1. tetragonal AgGaS2, copper substitutional on gallium (Cu_Ga), 1-in-8 replacement: r²SCAN theoretical maximum bandgap in the neighbourhood of the Fermi energy 1.321 eV, theoretical occupied-unoccupied gap 0.000 eV [measured: undoped AgGaS2 (I-42d): band gap 2.62 eV (298 K)]
2. tetragonal Sr3Nb2O7 (I4/mmm), neutral missing oxygen atom (v_O) (site 1 of 3), pure-element reservoirs, 24-atom supercell: GGA-PBEsol ΔEf 6.6 eV
3. orthorhombic BaPd2Al5(010) (Immm), 7.3 Å thick film: r²SCAN surface energy 1.2 J/m^2
4. tetragonal Nb4VRu (P4/mmm): r2SCAN+SOC ΔHf -0.1 eV/atom